Crystal; Symmetry; Case; Method; Remark; Isotropic hyperfine parameter a for ¹⁷O [MHz]; Anisotropic ¹⁷O hyperfine coupling constant b (A∥ = a + 2b) [MHz]; CQ(¹⁷O) [MHz]; net spin within the atom's Voronoi cell [electrons]
monoclinic zirconium dioxide; P2_1/c; nearest-neighbor La_Zr–Hf_Zr pair, charge 0, spin 1/2, about C1 symmetry, nucleus: O with 3 Zr at 2.06 to 2.16 Å, 4.96 Å from the atom with the most spin; PBEsol on HSE06 geometries; a lower, rearranged state exists; -1.23; -3.73; -0.56; 0.023